DFT results

SrZn2N2 (P-3m1, no. 164) was studied in a calculation of effective masses (r2SCAN on HSE06's structure, without spin-orbit coupling), where its average effective mass of holes equals 0.78 m₀, its conduction-band density of states effective mass equals 0.13 m₀, its effective electron mass mn* in the direction of lowest mass equals 0.14 m₀, its electron effective mass in the heaviest direction equals 0.16 m₀, its CB to CB+1 separation ΔE at the CBM k-point equals 2.50 eV and its valence-band DOS effective mass equals 1.47 m₀.
Sc6CoTe2 (P-62m, no. 189) was studied in r2SCAN+rVV10, where its cell volume per atom equals 21 Å³/atom.
NaBiO3 (Fd-3m) was studied in r²SCAN, where its ρ equals 6.01 g/cc, its ΔE vs. competing phases equals 70 meV per atom and its E_coh equals 3.58 eV atom⁻¹. Experimentally, NaBiO3 (R-3) has a density of 6.5 g/cm³ (given as relative density).
Ga2SiS5 (Imm2, no. 44) was studied in r²SCAN, where its cell volume per atom equals 22 Å³/atom.
KCaBi (P4/nmm, no. 129) was studied in r2SCAN+rVV10, where its cell volume per atom equals 40 Å³/atom.
Within r²SCAN, Ni3Be2Si2 (R-3m, no. 166) is found to have a magnetic moment per atom of 0.0 Bohr magnetons per atom.
AuInBi (F-43m, no. 216) was studied in r²SCAN, where its magnetic moment per atom equals 0.0 Bohr magnetons per atom.
Within r²SCAN, YPd2Si2 (I4/mmm) is found to have a ρ of 7.00 g/cc, a ΔE vs. competing phases of -71 meV per atom, an E_coh of 5.31 eV atom⁻¹ and a density of states at the Fermi energy of 0.44 per eV per atom.
calcite-type aluminum orthoborate (R-3c, no. 167) was studied in r2SCAN+rVV10, where its ΔEf equals -3.0 eV atom⁻¹.
Within r2SCAN+rVV10, Sr6N3HI2 (P-3m1, no. 164) is found to have a cell volume per atom of 24 Å³/atom.
CsLiWO4 (Cc) was studied in r²SCAN, where its static dielectric constant κ equals 6.
Within r²SCAN, Pt3CuGa8 (Pm-3m, no. 221) is found to have a ρ of 9.84 g/cc, a ΔE vs. competing phases of 6 meV per atom, an E_coh of 4.13 eV atom⁻¹ and a density of states at the Fermi energy of 0.34 per eV per atom.
Within r2SCAN+rVV10, β-magnesium hydride (Pa-3, no. 205) is found to have a magnetic moment per atom of 0.0 Bohr magnetons per atom.
BaGa3Ge (I4mm, no. 107) was studied in r²SCAN, where its ΔEf equals -0.5 eV atom⁻¹.
InNbTe2 (P63/mmc, no. 194) was studied in r²SCAN, where its ρ equals 7.05 g/cc, its E_coh equals 3.74 eV atom⁻¹ and its density of states at the Fermi energy equals 0.229 per eV per atom.
Within time-dependent LDA, UIr2B2C (I4/mmm, no. 139) is found to have a main peak position of the TDDFT energy-loss function of 31.8 eV.